With r²SCAN, we obtain for La3Al2Si4 in C2/m, #12 (remark: metallic, and in good metals electrons carry most of the heat) a bulk-to-shear modulus ratio of 1.65, a longitudinal speed of sound of 5.54 km s⁻¹, a vt of 3.21 km s⁻¹, an average elastic wave velocity vm of 3.56 km s⁻¹, a θ_Debye of 375 K and a glass limit of κ_lat of 0.83 W/mK.

Calculations on HfMn3B2 in P6/mmm, #191 with r²SCAN yield an ε′(633 nm) of 4.2 and an imaginary relative permittivity (2nk) at 633 nm of 21.

Calculations on Ba3OS2 in P-3m1, #164 with r²SCAN+rVV10 yield an elastic constant C11 of 78.6 GPa, an elastic constant C12 of 42.4 GPa, an elastic constant C13 of 38.1 GPa, an elastic constant C33 of 82.7 GPa, an elastic constant C44 of 36.4 GPa and an elastic constant C14 of 4.2 GPa.

Calculations on Ni4Pt5 in C2/m, #12 with r²SCAN yield a product of resistivity and electron mean free path along the least favourable axis of 9.50 ×10⁻¹⁶ Ω m² and a transport spin polarization Pt of 18 %.

Calculations on PbCm2Br2 in P-3m1, #164 with r²SCAN+rVV10 yield a net magnetisation of 0.00 μB per formula unit.

With r²SCAN+rVV10, we obtain for Y8Sn3SbTe4 in R-3m, #166 an absorptive part of the interband relative permittivity at 3 eV of 9.0 and an absorptive part of the interband relative permittivity at 5 eV of 8.6.

With r²SCAN+U, we obtain for CaV2O(PO4)2 in Pnma a magnetisation μ0M of 0.28 T.

Calculations on KAsP2O8 in P-3 with r²SCAN shifted to the HSE06 gap yield an ordinary refractive index at 589 nm of 1.63 and a refractive index along the c axis at 589 nm of 1.68.

Calculations on TiNiBi in Pmma with r²SCAN+rVV10 yield an absorptive part of the interband relative permittivity at 0.5 eV of 62, an absorptive part of the interband relative permittivity at 0.75 eV of 33, an absorptive part of the interband relative permittivity at 1 eV of 22, an absorptive part of the interband relative permittivity at 1.25 eV of 19, an absorptive part of the interband relative permittivity at 1.5 eV of 20 and an absorptive part of the interband relative permittivity at 2 eV of 19.

Calculations on Ca6ScS8 in Fm-3m with r²SCAN yield a shortest Sc–S distance of 2.61 Å and a shortest Ca–S distance of 2.82 Å.

With r²SCAN+U+rVV10 shifted to the HSE06 gap, we obtain for RbTiBr3 in P-1, #2 an index of refraction at 589 nm for light polarized 12° from the c-axis of 1.86, a refractive index for 589 nm light polarised perpendicular to (010) of 1.87 and an index of refraction at 589 nm along a principal axis tilted 6° from a of 1.94.

With r²SCAN, we obtain for ZrTi2Pd4Sb4 in I-42m, #121 a ∂Eg/∂p of 6.6 meV/GPa, a theoretical dE_g/d ln V of -0.76 eV, a theoretical change in the smallest direct energy gap per unit volumetric strain of -0.95 eV and a bulk modulus of 114 GPa.

With r²SCAN, we obtain for Fe3Co3Si2 in R3m a bulk modulus of 241 GPa.

With r²SCAN, we obtain for HfNiPtCu in I-4m2, #119 an unscreened free-electron (Drude) plasma energy of 4.67 eV, a minimum unscreened plasma energy over polarizations of 4.20 eV, a lowest bulk plasmon energy of 16.26 eV, an onset of interband transitions of 0.51 eV, an opaque-surface solar absorptance α_sol of 46 % and a visible light transmission (VLT) through a 10 nm film of 19 %.

With r²SCAN, we obtain for HfZr2Pd in P4/mmm, #123 an unscreened free-electron (Drude) plasma energy of 3.99 eV, a minimum unscreened plasma energy over polarizations of 3.70 eV, a lowest bulk plasmon energy of 13.79 eV, a −ε1/ε2 at 633 nm of 0.38, an opaque-surface solar absorptance α_sol of 37 % and a visible light transmission (VLT) through a 10 nm film of 21 %.

Calculations on LiH3As2O7 in C2/m, #12 with r²SCAN shifted to the HSE06 gap yield a n(0) of 1.66, an ε∞ of 2.74, an index of refraction at 589 nm of 1.67, a long-wavelength birefringence of 0.026, a Δn(589 nm) of 0.027 and an Abbe number of 59.